DFT results

H-terminated Si₀.₅Ge₀.₅(100)-(2×1) (one H per dimer atom), SiHCl3 adsorbed, 1.22 nm² cell; r2SCAN+rVV10 (remark: one random arrangement of the alloy); shortest adsorbate–surface Si–H distance (Si of the adsorbate, H of the surface) 2.97 Å
Si(110), with one H on each top Si atom, SiH3Cl adsorbed, 1.25 nm² cell; r2SCAN+rVV10; shortest adsorbate–surface Si–H distance (Si of the adsorbate, H of the surface) 2.99 Å